| Compound | Space group | Case | Method | Remark | Total spin moment per cell [μ_B] | Highest spin moment of any atom [μ_B] |
|---|---|---|---|---|---|---|
| SrMn2F6 | C2/m | Zn_Mn defect, 1 in 8 | DFT (PBEsol) | not the ground state | 35 | 4.279 |